Calculated properties

## Si(OEt)4 adsorbed on aminated monoclinic HfO2(001), with 3.8 bridging NH2 and 3.8 bridging OH per nm², coverage 0.95 per nm², intact
r2SCAN+rVV10 results
remark: not checked against measurements; the surface is metastable, as it has a lower form
adsorption energy, negative when adsorption is favourable: -1.46 eV

## the reaction Co(CO)3(NO)* → Co(CO)3* + NO* on Al/Co-terminated CoAl(110) precovered with 4.4 CO per nm², 0.91 nm² cell
rev-vdW-DF2 results
remark: this method missed its lab check on clean surfaces' barriers; the saddle has no imaginary mode on a rigid slab; the clean surface's value is doubtful
E_TS(covered) − E_TS(clean), both relative to the gas phase: 0.44 eV

## loss of one H atom from adsorbed CH3CHNCH3 to the Co/Si-terminated CoSi2(110) surface, leaving CH3CNCH3* and H*
r2SCAN+rVV10//rev-vdW-DF2 results
remark: the same calculation in rev-vdW-DF2 missed its lab check
E_TS − E_IS, with the adsorbed reactant as initial state: 0.37 eV
E_a,app (from the gas-phase reactant): -1.50 eV

## β-phase Si3N4 (0001) surface with areal densities of 6.0 NH2/nm² and 6.0 NH/nm², band of the Si-N stretch of NH2 bonded to Si (mixed with the motion of the slab's own bonds; 4 modes per cell) at the reacting site before the step N-H* + Hf(MeCp)2Me(OMe) → N-Hf(MeCp)2(OMe)* + CH4, 1.5 nm² cell
r2SCAN+rVV10 results
⟨d⟩ of the stretching bonds: 1.728 Å
bond-projected interatomic force constant in Cartesian coordinates: 20.2 eV/Å²

## α-Al2O3 (R-3c), Ca on Al's site next to a vacancy of O, in its lowest form at each charge
r2SCAN results
remark: the supercell may bias an open shell's anisotropy; not checked against measurements
lowest principal value of the force dipole tensor at defect charge q = 0 (positive when it dilates the crystal): 8.8 eV
P_2 (q = 0), elastic dipole tensor eigenvalue with P_1 ≤ P_2 ≤ P_3 (positive for expansion): 14.8 eV
maximum eigenvalue of the elastic dipole tensor P_ij for q = 0 (positive = expansive): 18.5 eV

## In3AlAs4 (indium aluminum arsenide) (P-43m, No. 215), Ir_In center, an ordered alloy
HSE06 results
luminescence band width at 300 K for capture of an electron by the defect with charge +1: 0.24 eV

## aqueous conversion of [Zr(HPO4)(OH)(H2O)4]⁺ (pentagonal bipyramidal, singlet, ligand bound by 2 phosphoryl O, protonated at phosphoryl O) to [Zr(H2PO4)(OH)2(H2O)4]⁺ (capped trigonal prismatic, singlet, ligand bound by 1 phosphoryl O, protonated at phosphoryl O ×2), balanced by liquid water; ligand, in any protonation state: phosphate
ωB97M-V/SMD//B3LYP-D4 with 12 explicit outer waters and a learned potential's vibrations results
remark: not checked against measurements; unsure by about 10 kJ/mol
standard-state Gibbs free energy change (25 °C): 15.0 kJ mol⁻¹

## regular Si atom (as a self-trapping site) near the interface of SiO2 on Si(001) (model 3), 3.4 Å into the amorphous SiO2 from interface 2, at a site bonded to 4 O, Fermi level at the VBM of Si
r2SCAN results
remark: one site in one model; not checked against measurements
formation energy of the 0 charge state from the as-built neutral site: 0.00 eV